[r2SCAN+D3(BJ)] V3MoO6 [R3] (remark: doubtful): net magnetic moment = 0.30 μB/atom